| crystal | space group | theory | remark | result |
|---|---|---|---|---|
| MnV2O7 | Cmmm | r²SCAN+U | - | largest atomic moment 2.28 μB; magnetisation 0.00 T; lead of parallel spins over the best other order -61 meV per magnetic atom |
| rhombohedral YCr2NbS6 | R-3, #148 | r²SCAN+rVV10 | - | largest atomic moment 2.93 μB; magnetisation 0.46 T; lead of parallel spins over the best other order 22 meV per magnetic atom |
| K2FeIO6 | R-3m | DFT-HSE06 | - | largest atomic moment 3.97 μB; magnetisation 0.00 T |
| tetragonal La438 | I4/mmm, #139 | r²SCAN+rVV10 | the magnetic order is undecided | largest atomic moment 0.76 μB; magnetisation 0.03 T; size of the spin polarisation at Fermi level 35 %; lead of parallel spins over the best other order -3 meV per magnetic atom |